Calculated properties

crystal, system, theory, remark, quadrupole interaction constant C_Q of the ⁷¹Ga nucleus [MHz]
InGaZnO4 (amorphous), "Ga atom (bonded to 4 O; 2.82 Å from the defect) at an O vacancy holding one H (charge -1; as H on metal; the missing O was bonded to 1 In, 1 Ga and 2 Zn; nearest metals Ga at 1.7 Å, Zn at 2.0 Å, Zn at 2.4 Å, In at 3.1 Å and Ga at 3.2 Å)", HSE06 on r²SCAN geometries, "such values missed their lab check; a learned potential made the glass; it may ionize in a larger cell; metals trap two of the electrons, and in HSE06 such forms are almost never as stable as charge +1", -17.5